Computed values

We ran DFT-r2SCAN on the hydrogen–sulfur complex (H_i–S_C) in diamond (C) (charge 0, Cs symmetry, local vibrational mode: the highest of 3, mainly a stretch of S-H) and found that its anharmonic fundamental wavenumber (along this mode alone) is 3063 cm-1, its anharmonic first-overtone wavenumber is 6047 cm-1, its anharmonic fundamental wavenumber (with D in place of H) is 2207 cm-1, its anharmonic H/D wavenumber ratio is 1.388 and its anharmonic change of the wavenumber (from the harmonic one) is -2.5 %.
When the hydrogen–titanium complex (H_i–Ti_Hf) in orthorhombic HfO2 (#29) (charge 0, C1 symmetry, local vibrational mode: the highest of 3, mainly a stretch of O-H) is calculated with DFT-r2SCAN, the anharmonic fundamental wavenumber (along this mode alone) is 3450 cm-1, the anharmonic first-overtone wavenumber is 6721 cm-1, the anharmonic fundamental wavenumber (with D in place of H) is 2543 cm-1, the anharmonic H/D wavenumber ratio is 1.357 and the anharmonic change of the wavenumber (from the harmonic one) is -4.7 %.
When Be on Ga's site next to interstitial H in CuAu-I ordered InGaAs2 (P-4m2) (In and Ga in alternate (001) planes (the real alloy is mostly random), charge 0, Cs symmetry, local vibrational mode: the highest of 6, mainly a stretch of As-H) is calculated with DFT-r2SCAN (remark: the cell may be too small), the anharmonic fundamental wavenumber (along this mode alone) is 1947 cm-1, the anharmonic first-overtone wavenumber is 3823 cm-1, the anharmonic fundamental wavenumber (with D in place of H) is 1402 cm-1, the anharmonic H/D wavenumber ratio is 1.388 and the anharmonic change of the wavenumber (from the harmonic one) is -4.5 %.
When an interstitial hydrogen atom in romarchite (SnO) (charge +1, C1 but nearly Cs symmetry, local vibrational mode: the highest of 3, mainly a stretch of O-H) is calculated with DFT-r2SCAN (remark: the structure may be metastable in r2SCAN; the neighbours' giving way would lower it by roughly 2%), the anharmonic fundamental wavenumber (along this mode alone) is 2984 cm-1, the anharmonic first-overtone wavenumber is 5635 cm-1, the anharmonic fundamental wavenumber (with D in place of H) is 2234 cm-1, the anharmonic H/D wavenumber ratio is 1.335 and the anharmonic change of the wavenumber (from the harmonic one) is -8.9 %.
When the hydrogen–hydrogen complex (H_i–H_i) in C-type Sc2O3 (charge 0, C1 symmetry, local vibrational mode: the highest of 4, mainly a stretch of H-H) is calculated with DFT-r2SCAN (remark: the structure may be metastable in r2SCAN), the anharmonic fundamental wavenumber (along this mode alone) is 4060 cm-1, the anharmonic first-overtone wavenumber is 7882 cm-1, the anharmonic fundamental wavenumber (with D in place of both H) is 2921 cm-1, the anharmonic H/D wavenumber ratio is 1.390 and the anharmonic change of the wavenumber (from the harmonic one) is -5.5 %.
When the hydrogen–hydrogen complex (H_i–H_i) in hexagonal La2O3 (#164) (charge 0, C2h symmetry, local vibrational mode: the highest of 4, mainly a stretch of H-H) is calculated with DFT-r2SCAN, the anharmonic fundamental wavenumber (along this mode alone) is 3965 cm-1, the anharmonic first-overtone wavenumber is 7660 cm-1, the anharmonic fundamental wavenumber (with D in place of both H) is 2860 cm-1, the anharmonic H/D wavenumber ratio is 1.386 and the anharmonic change of the wavenumber (from the harmonic one) is -6.2 %.